Calculated properties

## Pt(001)/P4mm-PbTiO3(001)/Pt(001) junction in short circuit, 25 cation planes thick, ending in PbO, fcc Pt strained to fit the film, abrupt single-domain model, planes counted from the interface that the polarization points away from
r²SCAN+rVV10 results
remark: not checked against measurements
layer-averaged cation Bader charge (cation layer 19): 1.43 e
layer-averaged cation Bader charge (cation layer 20): 2.29 e
layer-averaged cation Bader charge (cation layer 21): 1.43 e
layer-averaged cation Bader charge (cation layer 22): 2.29 e
layer-averaged cation Bader charge (cation layer 23): 1.43 e
layer-averaged cation Bader charge (cation layer 24): 2.29 e